First-principles data

According to optB88-vdW on rev-vdW-DF2 geometries, an ordered monolayer of the sulfonic acid C12H26O3S (R-SO3H → RSO3* + ½ H2, R = dodecyl) on bare Ni(111) (3.21 molecules per nm², 1 per cell) (remark: not checked against measurements; uncertain by about 0.2 μB) has a spin moment of the ferromagnetic slab after coating minus that before of 0.1 μB per molecule.